Simulation summary

- TiB(001) surface in Pnma, orthorhombic, 4.5 Å thick layer: r2SCAN electronic DOS in a window of about ±0.2 eV centered on the Fermi energy 0.873 states/eV per atom
- NiB in Cmcm, orthorhombic: r2SCAN electronic DOS in a window of about ±0.2 eV centered on the Fermi energy 0.262 states/eV per atom, average Fermi velocity 5.219 10⁵ m/s
- MnS₂(001) surface in Pa-3, cubic, 5.4 Å thick layer: PBEsol (remark: doubtful) electronic DOS in a window of about ±0.2 eV centered on the Fermi energy 0.247 states/eV per atom, spin polarisation of the electronic states near the Fermi level -77.82 %
- TiC, (001) film, about 9 Å thick, with Zr for the outermost Ti: PBE electronic DOS in a window of about ±0.2 eV centered on the Fermi energy 0.211 states/eV per atom
- W₄Ti(100) surface in C2/m, monoclinic, 6.5 Å thick layer: AM05 electronic DOS in a window of about ±0.2 eV centered on the Fermi energy 1.263 states/eV per atom
- RuTiO₄(100) surface in P-42₁m, tetragonal, 9.3 Å thick layer: PBEsol electronic DOS in a window of about ±0.2 eV centered on the Fermi energy 0.692 states/eV per atom
- D022 Al₃Ta: LDA electronic DOS in a window of about ±0.2 eV centered on the Fermi energy 0.154 states/eV per atom, average Fermi velocity 3.463 10⁵ m/s
- ZrNb3C4 in R-3m, (11-20) surface, 6.4 Å film: PBE electronic DOS in a window of about ±0.2 eV centered on the Fermi energy 0.445 states/eV per atom
- TiS, slab cut parallel to the (11-20) plane, film thickness ~8 Å: PBE electronic DOS in a window of about ±0.2 eV centered on the Fermi energy 0.895 states/eV per atom
- Al₂Mg(10-11) surface in P-3m1, trigonal, 5.1 Å thick layer: PBEsol electronic DOS in a window of about ±0.2 eV centered on the Fermi energy 0.422 states/eV per atom
- Pt₂Si₃ in P6₃/mmc, hexagonal: PBEsol electronic DOS in a window of about ±0.2 eV centered on the Fermi energy 0.290 states/eV per atom
- NiSi(010) surface in Pmmn, orthorhombic, 8.2 Å thick layer: PBEsol electronic DOS in a window of about ±0.2 eV centered on the Fermi energy 0.292 states/eV per atom
- Ti, (10-10) film, about 13 Å thick: PBEsol electronic DOS in a window of about ±0.2 eV centered on the Fermi energy 1.584 states/eV per atom
- Mo₃Ta₂(010) surface in Fmmm, orthorhombic, 9.2 Å thick layer: r2SCAN (remark: doubtful) electronic DOS in a window of about ±0.2 eV centered on the Fermi energy 0.705 states/eV per atom
- ZnCuNi₂ in Fm-3m, cubic: LDA (remark: doubtful) electronic DOS in a window of about ±0.2 eV centered on the Fermi energy 0.277 states/eV per atom
- W₂Ti(100) surface in C2/m, monoclinic, 11.8 Å thick layer: r2SCAN electronic DOS in a window of about ±0.2 eV centered on the Fermi energy 1.001 states/eV per atom
- MnP-type CrP(010) surface, 9.1 Å thick layer: PBE (remark: doubtful) electronic DOS in a window of about ±0.2 eV centered on the Fermi energy 0.921 states/eV per atom
- IrNiGe2 in P21/m, (010) surface, 5.4 Å film: r2SCAN electronic DOS in a window of about ±0.2 eV centered on the Fermi energy 0.442 states/eV per atom
- Ru₂TiTa(110) surface in P4/mmm, tetragonal, 6.5 Å thick layer: PW91 (remark: doubtful) electronic DOS in a window of about ±0.2 eV centered on the Fermi energy 0.761 states/eV per atom
- TlSbPBr in R3m, rhombohedral: LDA electronic DOS in a window of about ±0.2 eV centered on the Fermi energy 0.138 states/eV per atom
- ordered In₀.₅Ga₀.₅P₀.₅Sb₀.₅ in R3m, rhombohedral: PBE electronic DOS in a window of about ±0.2 eV centered on the Fermi energy 0.147 states/eV per atom
- TaMoN2 in P63/mmc, (11-20) surface, 7.3 Å film: rev-vdW-DF2 electronic DOS in a window of about ±0.2 eV centered on the Fermi energy 0.638 states/eV per atom
- Heusler Pd₂LiGe(110) surface in Fm-3m, cubic, 6.4 Å thick layer: WC electronic DOS in a window of about ±0.2 eV centered on the Fermi energy 0.455 states/eV per atom
- NiAuSn2 in P-3m1: PBE electronic DOS in a window of about ±0.2 eV centered on the Fermi energy 0.487 states/eV per atom, average Fermi velocity 6.996 10⁵ m/s
- rutile VO₂(100) surface in P4₂/mnm, tetragonal, 13.6 Å thick layer: revPBE electronic DOS in a window of about ±0.2 eV centered on the Fermi energy 0.710 states/eV per atom
- Sn₄As₃ in R-3m, rhombohedral: r2SCAN (remark: doubtful) electronic DOS in a window of about ±0.2 eV centered on the Fermi energy 0.293 states/eV per atom
- L10 ZnNi(110) surface in P4/mmm, tetragonal, 11.5 Å thick layer: PBE electronic DOS in a window of about ±0.2 eV centered on the Fermi energy 0.444 states/eV per atom
- InTlLi₅(11-20) surface in R3m, rhombohedral, 11.4 Å thick layer: WC (remark: doubtful) electronic DOS in a window of about ±0.2 eV centered on the Fermi energy 0.390 states/eV per atom
- hexagonal close-packed Ni(0001) surface, 10.0 Å thick layer: r2SCAN electronic DOS in a window of about ±0.2 eV centered on the Fermi energy 1.554 states/eV per atom, spin polarisation of the electronic states near the Fermi level -81.63 %, maximum spin magnetic moment on a single atom 0.763 μB
- NiAs-type CrSb in P63/mmc, (10-10) surface, 6.8 Å film: WC electronic DOS in a window of about ±0.2 eV centered on the Fermi energy 0.477 states/eV per atom, spin polarisation of the electronic states near the Fermi level 61.28 %, maximum spin magnetic moment on a single atom 3.309 μB
- FeNiB2 in Pmn21, (010) surface, 10.2 Å film: PBEsol (remark: doubtful) electronic DOS in a window of about ±0.2 eV centered on the Fermi energy 0.654 states/eV per atom
- Ta₂Si(101) surface in I4/mcm, tetragonal, 7.9 Å thick layer: PBE electronic DOS in a window of about ±0.2 eV centered on the Fermi energy 0.816 states/eV per atom